With PET-OMAD-S (machine-learned potential), we obtain for monoclinic Sb$_{2}$InGaSe$_{4}$Te$_{2}$ (Cm) (remark: doubtful: it includes the strain energy of another functional's geometry) an energy of mixing from SbGaSe2Te and SbInSe2Te in the Cm structure of -2.953 meV/atom.